Calculated properties

At the r2SCAN level, S substituting for N (next to 6 Al) in YSc2Al3N6 [P-3m1] (1 in 24) (remark: doubtful: it includes the strain energy of another functional's geometry) shows a ΔE_sub of 1.29 eV.